First-principles data

compound	space group	system	method	remark	result
platinum monosilicide	Pnma	freestanding [100]-oriented nanowire, 0.98 nm in diameter,, 28 atoms per repeat, as Pt14Si14, 300 K, current along the wire	PBEsol + non-self-consistent spin-orbit coupling on rescaled r2SCAN geometries	not checked against measurements; partly reconstructed from the ideal cut	ballistic conductance G with a rigid -0.2 eV shift of the Fermi level 3.72 G₀; ballistic conductance G with a rigid -0.1 eV shift of the Fermi level 3.10 G₀; ballistic conductance G with a rigid +0.1 eV shift of the Fermi level 3.04 G₀; ballistic conductance G with a rigid +0.2 eV shift of the Fermi level 3.39 G₀
PdSi	Pnma	free-standing 0.45 nm diameter [100] nanowire, 6 atoms per repeat, as Pd3Si3, 300 K, current along the wire	RPBE on rescaled r2SCAN geometries	not checked against measurements; partly reconstructed from the ideal cut	ballistic conductance G with a rigid -0.2 eV shift of the Fermi level 0.723 G₀; ballistic conductance G with a rigid -0.1 eV shift of the Fermi level 0.0471 G₀; ballistic conductance G with a rigid +0.1 eV shift of the Fermi level 0.125 G₀; ballistic conductance G with a rigid +0.2 eV shift of the Fermi level 1.35 G₀
ditantalum silicide	I4/mcm	freestanding [001]-oriented nanowire, 0.49 nm in diameter,, 6 atoms per repeat, as Ta4Si2, 300 K, current along the wire	PBEsol on rescaled r2SCAN geometries	not checked against measurements; gapped, so only thermal carriers conduct and the value is very unsure; run without spin, though it may be magnetic	ballistic conductance G_b 0.731 G₀; Sharvin conductance per unit cross section G_Sh/A 0.300 ×10¹⁵ S/m²; bulk-normalized ballistic conductance per area 0.599; conductivity normalised by its bulk value at the same constant τ 0.295
dimolybdenum nitride	I41/amd	freestanding [110]-oriented nanowire, 0.48 nm in diameter,, 9 atoms per repeat, as Mo6N3, 300 K, current along the wire	PBEsol + non-self-consistent spin-orbit coupling on rescaled r2SCAN geometries	not checked against measurements; partly reconstructed from the ideal cut; functionals differ widely on its moments	ballistic conductance G_b 1.01 G₀; Sharvin conductance per unit cross section G_Sh/A 0.442 ×10¹⁵ S/m²; bulk-normalized ballistic conductance per area 0.481; conductivity normalised by its bulk value at the same constant τ 0.340